Calculations on the reaction Al(CH3)2Cl* → Al(CH3)2* + Cl* on Al-terminated RuAl(100) precovered with 3.1 (Cp) per nm² (1.61 nm² cell) with harmonic transition-state theory on rev-vdW-DF2 (remark: this method missed its lab check on clean surfaces' barriers; the barrier may be far too high, as the top wasn't joined to the reactant; any barrier to entering the layer is left out; no saddle, as the path falls straight to the products; may be too fast, as any rise to the separated fragments isn't counted) yield a log10(reaction probability per collision from the gas) at 300 °C, site blocking by the layer ignored of -5.9. With harmonic transition-state theory on r2SCAN+rVV10//rev-vdW-DF2, we obtain for the reaction AlH3(N(CH3)3)* → AlH2(N(CH3)3)* + H* on Al-terminated Al3Ti(110) precovered with 6.4 I per nm² (1.4 nm² cell) (remark: the same calculation in rev-vdW-DF2 missed its lab check on clean surfaces' barriers; the layer has a lower arrangement that the search missed; any barrier to entering the layer is left out; may be too fast, as any rise to the separated fragments isn't counted) a log10(reaction probability per collision from the gas) at 300 °C, site blocking by the layer ignored of 0.0.